First-principles data

hafnium cobalt nickel silicide (HfCoNiSi3) (R3m, no. 160), neutral silicon vacancy (V_Si) (next to 3 Co and 1 Ni), supercell size: 24 atoms by MS0 → DOS within ~0.4 eV of EF 0.463 states/eV per atom
Zr4IrGa (I422), (100) surface, 6.6 Å film by HSE06 (remark: doubtful: it includes the strain energy of another functional's geometry) → surface energy 1.96 J/m²
TaTi2O6 (P42/mnm) by r2SCAN → ΔEf -3.22 eV atom⁻¹
Sr2OsO6 (P-3), Y substituting for Sr, 1 in 6 by WC (remark: doubtful: it includes the strain energy of another functional's geometry) → substitution energy -1.45 eV
Mn2Hg5 intermetallic (P4/mbm, no. 127), (100) surface plane, 9.7 Å thick layer by r2SCAN → DOS within ~0.2 eV of EF 0.412 states/eV per atom, DOS spin polarization near EF -18.65 %, largest atomic spin magnetic moment 4.294 μ_B
Pb3Sn3SeTe5 (P2/m, no. 10), neutral tin vacancy (V_Sn) (next to 1 Se and 5 Te), 24-atom simulation cell, with respect to the elemental phases by PET-OMAD-S (machine-learned potential) → defect formation energy 0.88 eV
Heusler TiCo2Al, tungsten-on-titanium substitution (W_Ti), x_W = 25% by PBEsol+DMFT → maximum long-time d-shell magnetic moment in the paramagnetic phase 0.456 μ_B, instantaneous d-shell moment (maximum over sites) 1.585 μ_B
Ga2AsSb (P21), (100) surface, 7.6 Å film by PBEsol (remark: doubtful) → WF 4.29 eV
Ca3MgO4 (Pmmm), neutral Mg vacancy, 32-atom cell by PBEsol (remark: doubtful: the moment doesn't fit the electron count, so bands are partly filled on this k-mesh) → net magnetic moment of the simulation cell (spin only) 1.779 μ_B, largest atomic spin magnetic moment 0.226 μ_B
TaRuSi (Pnma), neutral Ru-on-Ta antisite, 24-atom cell by HSE06 → DOS within ~0.4 eV of EF 0.369 states/eV per atom
Au6CuAl2 intermetallic (Fmmm, no. 69), (001) surface plane, 6.2 Å thick layer by HSE06 → WF 4.66 eV
epsilon-InSe (P-6m2), Sr substituting for In (site 2 of 2), 1 in 16 by MACE-MPA-0+D3(BJ) (machine-learned potential) → substitution energy -0.41 eV
vanadium oxide (VO2) (Cmcm, no. 63), (110) surface plane, 14.0 Å thick layer by WC → magnetization M 0.33 μB per atom
hafnium tantalum carbide (HfTaC2) (R-3m, no. 166), neutral hafnium vacancy (V_Hf), supercell size: 28 atoms by PBEsol → DOS within ~0.4 eV of EF 0.214 states/eV per atom
AlB2-type TiB2, arsenic-on-titanium substitution (As_Ti), substitution level 1/8 by LDA (remark: doubtful: it includes the strain energy of another functional's geometry) → substitution energy 7.61 eV
TiTa2W4 intermetallic (C2/m, no. 12), (001) surface plane, 21.3 Å thick layer by r2SCAN → surface energy 3.57 J/m²
ordered CdSnAs0.5Sb1.5 (C2, no. 5), neutral helium interstitial defect (He_i), 32-atom simulation cell, with respect to the elemental phases by r2SCAN → defect formation energy 0.41 eV
Ti4AuZn (P4/mmm) by PBEsol → single-crystal elastic constant C33 154.6 GPa, single-crystal elastic constant C44 110.8 GPa, ν (Hill average) 0.311, aggregate compressional wave velocity VP 5.245 km s⁻¹, transverse wave speed cT in a polycrystalline solid 2.748 km s⁻¹, Debye characteristic temperature from elastic data 362.4 K
SrSnF6 (Fm-3m), (001) surface, 13.1 Å film by HSE06 → electron affinity χ 3.10 eV
MgGa2SiN4 (I-42m), (100) surface, 11.4 Å film by r2SCAN → calculated lowest direct band-gap energy E_dir 0.457 eV
iron cobalt silicide (Fe5Co4Si3) (Imm2, no. 44) by r2SCAN → ν (Hill average) 0.280, aggregate compressional wave velocity VP 7.276 km s⁻¹, transverse wave speed cT in a polycrystalline solid 4.023 km s⁻¹, Debye characteristic temperature from elastic data 603.6 K
SrCF (C2/m, no. 12), (010) surface plane, 6.1 Å thick layer by LDA → surface energy 0.92 J/m²
MgLaGa2Al intermetallic (I-4m2, no. 119), (100) surface plane, 10.8 Å thick layer by HSE06 → calculated bandgap energy 0.00 eV
Ag2Cu intermetallic (P3m1, no. 156), lithium-on-silver substitution (Li_Ag) (site 6 of 6), substitution level 1/24 by MACE-MPA-0 (machine-learned potential) → substitution energy -0.58 eV